Computed values

Q: What does r2SCAN+D3(BJ)-ATM give for Hf4VSSe9 (P3m1, #156)?
A: The total magnetic moment per atom is 0.07 μ_B/atom.

Task: estimate the r²SCAN result for AuSnCo6In4 (P3m1, #156).
Answer: total magnetic moment per atom 0.75 μ_B/atom

Q: What does WC give for Fe3Ir (P4/mmm, #123) (+3.6% biaxial strain in (001), no Poisson relaxation)?
A: The total magnetic moment per atom is 2.24 μ_B/atom.

Task: estimate the GGA-PBEsol result for EuCu2Ga2 (P4/nmm, #129).
Answer: total magnetic moment per atom 1.38 μ_B/atom